DFT results

One impact of a neutral 5 eV Cl atom on Si(100)-(2×1), with one F on each dimer atom (incident along the normal, on a line that passes 1.31 Å from Si 2.5 Å below the top and 0.63 Å from Si 3.9 Å below the top, slab at 0 K, depths below the host's highest atom, negative above it) was studied in r2SCAN molecular dynamics (remark: the total energy wasn't well conserved; one trajectory, not a mean), where its kinetic energy (KE) of the substrate atoms at a simulation time of 1.3 fs equals 0.00 eV, its kinetic energy (KE) of the substrate atoms at a simulation time of 13.2 fs equals 0.00 eV, its kinetic energy (KE) of the substrate atoms at a simulation time of 25.3 fs equals 0.02 eV, its kinetic energy (KE) of the substrate atoms at a simulation time of 37.6 fs equals 0.14 eV, its kinetic energy (KE) of the substrate atoms at a simulation time of 50.1 fs equals 0.40 eV and its kinetic energy (KE) of the substrate atoms at a simulation time of 62.2 fs equals 0.74 eV. Within r2SCAN+rVV10, the reaction SiH2(g) + Cl* → SiH2Cl* (insertion in a surface bond) at a surface Ge atom next to Si on Cl-passivated Si(001)-(2×1) (2.36 nm² surface cell) is found to have a zero-point vibrational energy (ZPVE) correction to the barrier height, measured from the adsorbed state of -0.04 eV. Within transition-state theory with Eckart tunneling on PBE0-D3(BJ)//ωB97X-D3(BJ), the gas-phase reaction HfI4 + cyclo[OSiH2OSiH2] → Hf(OSiH2OSiH2I)I3 (second reactant: a molecular model of a siloxane ring of two Si; surface modeled: silica) (remark: not checked against measurements; overstated, as the saddle lies below the reactants) is found to have a log₁₀[k∞(100 °C)/(cm³ molec⁻¹ s⁻¹)] of -9.6, a log₁₀[k∞(200 °C)/(cm³ molec⁻¹ s⁻¹)] of -9.7, a log₁₀[k∞(300 °C)/(cm³ molec⁻¹ s⁻¹)] of -10.2 and a log₁₀[k∞(400 °C)/(cm³ molec⁻¹ s⁻¹)] of -10.7. the cleavage of the Si-N bond in Si(NHSiH₃)₂(OH)-NHSiH₃ (Si3N4 cluster model) by aqueous HF in the presence of acetic acid (3 additional explicit water molecules, 1 M preassociated etchant, alternative associative pathway, not the lowest path found) was studied in PBE0-D3(BJ)/SMD//B3LYP-D4 (remark: this method missed its lab check; ωB97M-V's Si-N barriers are far below those from measured etch rates), where its overall free-energy barrier ΔG‡ (25 °C, largest climb from the reactants or any earlier minimum) equals 42.0 kJ mol⁻¹. The adsorbed product of the step Ti(NMe2)4 → Ti(NMe2)3* + NMe2* on (2×2)-O/Ru(0001) (0.25 ML, hcp hollow) (surface coverage 0.99 nm⁻²) was studied in r2SCAN on r2SCAN+rVV10 geometries (remark: the product may have lower forms), where its work function after adsorption equals 3.54 eV. Within ωB97M-V//ωB97X-D3(BJ), the gas-phase protolysis Ru(EtCp)2 + CH3OH → Ru(CH3O)(EtCp) + EtCpH (EtCpH: 1-ethylcyclopentadiene) (remark: this method missed its lab check on activation energies; the saddle lies below the separated products) is found to have a 298 K activation enthalpy for the singlet channel measured from the separated-reactant asymptote of 196.5 kJ mol⁻¹. *Al(CH₃)₂ + *TiI₄ → *Al(CH₃)₂I + *TiI₃ on Al-terminated Al₃Ti(110) was studied in r2SCAN+rVV10//rev-vdW-DF2 (remark: the same calculation in rev-vdW-DF2 missed its lab check; may include the slab's own magnetism; the saddle is only one stage's, and another may be higher; DFT didn't follow the whole path; further bonds break past the saddle), where its barrier height from the separately adsorbed reactants equals 0.18 eV. Within scalar-relativistic CCSD(T), an isolated pair of neutral Cl and Ca atoms (lowest electronic state found, head-on collision, by centre-of-mass energy) (remark: not checked against measurements; less sure, as one determinant describes the pair poorly) is found to have a r_min(E = 1000 eV) of 0.4585 angstrom. the gas-phase dissociative ionization e⁻ + Al(iPr) → Al⁺ + iPr + 2 e⁻ was studied in B2GP-PLYP-D3(BJ)//ωB97X-D3(BJ) (remark: not checked against measurements), where its 0 K thermochemical limit for the reaction equals 8.40 eV. Within optB88-vdW//r2SCAN+rVV10, the reaction HfCl4 → HfCl3* + Cl* on amorphous SiO₂ with 4.1 Si-CH₃ groups/nm² (1.45 nm² supercell) (remark: not checked against measurements; may include the release of crowding strain; one patch of a glass that a learned potential made; the slab may have a lower form) is found to have a reaction energy before product desorption, relative to the separated reactants of -1.55 eV. a single Ir adatom on Ir(111) under 3% of biaxial compression was studied in PBEsol (remark: not checked against measurements), where its lowest hopping diffusion barrier equals 0.342 eV. Sr5Sn3 [I4/mcm] (r2SCAN structure) was studied in HSE06 + Boltzmann transport with a constant mean free path (remark: the same calculation in r2SCAN missed its lab check; the structure isn't fully relaxed; its Fermi surface is small, so slight doping could change this greatly), where its apparent carrier concentration from the magnitude of the mean Hall coefficient at 295 K equals 0.0245 ×10²² cm⁻³ and its μH/λ at 295 K (mean free path λ in nm) equals 3.85 cm²/Vs. Within r2SCAN ΔSCF on HSE06 geometries, a C atom (bonded to 4 Si at 1.87 to 1.89 Å; 6.4 Å into the 4H-SiC from the interface at the Si face (0001) of 4H-SiC) in a stack of nitrided SiO2 on the polar faces of 4H-SiC (remark: atoms' shifts narrowly missed their lab check; one small model of the interface) is found to have a carbon 1s binding energy minus its average over the interior of the 4H-SiC of -0.02 eV. Within r2SCAN+rVV10, the etch step *MoBr + *Br → MoBr2(g) (the Mo is an adatom, and takes Br from the terrace) on Mo(110) with a terrace Br density of 3.6 per nm² (1.12 nm² surface cell) (remark: not checked against measurements) is found to have a surface reaction energy before product desorption of 0.04 eV. the gas-phase reaction InH2Et → InHEt + H was studied in a collision-limit estimate on ωB97M-V//PBE0-D3(BJ) (remark: not checked against measurements), where its log₁₀ of the upper-bound high-pressure-limit rate coefficient in s⁻¹ at 200 °C equals -16.6, its log₁₀ of the upper-bound high-pressure-limit rate coefficient in s⁻¹ at 300 °C equals -10.8 and its log₁₀ of the upper-bound high-pressure-limit rate coefficient in s⁻¹ at 400 °C equals -6.7. the gas-phase dissociative ionization e⁻ + Mo(EtCp) → Mo + EtCp⁺ + 2 e⁻ was studied in B2GP-PLYP-D3(BJ)//ωB97X-D3(BJ) (remark: not checked against measurements; a ground state's spin is unsure), where its 0 K thermochemical limit for the reaction equals 10.21 eV.